otherwise H-covered Si(001)-2×1, reaction SiHCl* → Si* + HCl(g) (elimination from an adsorbed fragment; the group's Cl leaves with one of its own H atoms) bridging neighbouring atoms of two dimers in one row (Si and Si), 2.36 nm² cell by transition-state theory on r2SCAN+rVV10 (remark: not checked against measurements; the reference surface relaxed to a lower form) => base-10 logarithm of the barrier-crossing rate constant in s⁻¹ at 400 °C -4.1, base-10 logarithm of the barrier-crossing rate constant in s⁻¹ at 600 °C 0.0, base-10 logarithm of the barrier-crossing rate constant in s⁻¹ at 800 °C 2.6, base-10 logarithm of the barrier-crossing rate constant in s⁻¹ at 1000 °C 4.4